Q: What does DD-PBE0 on HSE06 geometries give for the Zr_Hf–N_i pair in monoclinic HfO2 [No. 14] (charge +2, spin 1/2, about C1 symmetry, nucleus: O with 1 N at 1.36 Å and 3 Hf at 2.24 to 2.43 Å, 1.36 Å from the atom with the most spin)?
A: The a_iso(¹⁷O) is -13.5 MHz, the axial component of the ¹⁷O hyperfine tensor, (A∥ − A_iso)/2 is -22.1 MHz, the ¹⁷O nuclear quadrupole coupling e²Qq/h is -11.9 MHz and the Voronoi spin population of the atom is 0.114 electrons.

Task: estimate the HSE06 result for Si on Zr's site next to interstitial O in monoclinic ZrO2 [P21/c] (charge -1, spin 1/2, about C1 symmetry, nucleus: O with 1 O at 1.99 Å and 3 Zr at 2.16 to 2.17 Å, 1.99 Å from the atom with the most spin) (remark: this charge is never the stable one).
Answer: a_iso(¹⁷O) -65.8 MHz, axial component of the ¹⁷O hyperfine tensor, (A∥ − A_iso)/2 -77.2 MHz, ¹⁷O nuclear quadrupole coupling e²Qq/h -6.14 MHz, quadrupolar asymmetry parameter ηQ 0.14, Voronoi spin population of the atom 0.469 electrons and net s-electron spin within the atom's projector augmented-wave sphere 0.011 electrons

Task: estimate the PBEsol on HSE06 geometries result for C on Al's site next to Ca on Al's site in α-Al2O3 [R-3c] (charge +1, spin 1/2, about C1 symmetry, nucleus: O with 2 Al at 1.80 to 1.83 Å and 1 Ca at 2.08 Å, with the most spin) (remark: a lower, rearranged state exists).
Answer: a_iso(¹⁷O) -50.9 MHz, axial component of the ¹⁷O hyperfine tensor, (A∥ − A_iso)/2 -82.5 MHz, ¹⁷O nuclear quadrupole coupling e²Qq/h -8.92 MHz and Voronoi spin population of the atom 0.527 electrons